*CH₃C → *CH₂C + *H over Ru(101̄1) | r²SCAN+rVV10//rev-vdW-DF2 (remark: the same calculation in rev-vdW-DF2 missed its lab check) | activation energy (Ea) relative to the adsorbed reactant state 0.60 eV
*CF₄ → *CF₃ + *F over Mo(110) | r²SCAN+rVV10//rev-vdW-DF2 (remark: the same calculation in rev-vdW-DF2 missed its lab check) | activation energy (Ea) relative to the adsorbed reactant state 1.16 eV | transition-state energy referenced to the vapour-phase reactant 0.95 eV